First-principles data

According to B3LYP-D4/C-PCM, the second TS of NH₃-promoted hydrolytic Ge–Si bond scission in aqueous Ge(SiH₃)₃-SiH₃ (a molecular model of SiGe) (3 further explicit waters, etchant at 1 mol/L, direct path with no adduct; at this point: H transfer) has an interatomic distance r(Ge-Si) for the bond to the departing group of 4.114 Å and an absolute value of the imaginary frequency of 1158 cm^-1.